First-principles data

[ωB97X-D3(BJ)] precursor complex in the gas-phase ligand metathesis of TiH3Br with SiH4 giving TiH4 and SiH3Br, singlet: Ti-Br distance (bond that the reaction breaks) = 2.35 Å, Ti-Br Mayer bond order (bond that the reaction breaks) = 1.05, Si-H distance (bond that the reaction breaks) = 1.55 Å, Si-H Mayer bond order (bond that the reaction breaks) = 0.70, Ti-H distance (bond that the reaction forms) = 1.99 Å, Ti-H Mayer bond order (bond that the reaction forms) = 0.25